Calculated properties

formula  space group  system  method  remark  result
C  Fd-3m  Ge on C's site next to a vacancy of C, charge -1, spin 1/2, about C2h symmetry, nucleus: C with 4 C at 1.54 to 1.56 Å, 2.46 Å from the atom with the most spin, mean of 4 alike  r2SCAN on HSE06 geometries  in a test radical the isotropic part was over 25% off the all-electron value  isotropic ¹³C hyperfine coupling a 9.78 MHz; axial ¹³C hyperfine coupling b (A∥ = a + 2b) 1.81 MHz
4H-silicon carbide  -  palladium substitutional on silicon (Pd(Si)), 4H polytype, charge -1, spin 3/2, on the hexagonal site of Si, about C3v symmetry, nucleus: C with 3 Si at 1.83 to 1.84 Å and 1 Pd at 2.09 Å, 2.09 Å from the atom with the most spin  PBEsol on HSE06 geometries  -  isotropic ¹³C hyperfine coupling a 12.7 MHz; axial ¹³C hyperfine coupling b (A∥ = a + 2b) 6.93 MHz; net spin on the atom (in its Voronoi cell) 0.274 electrons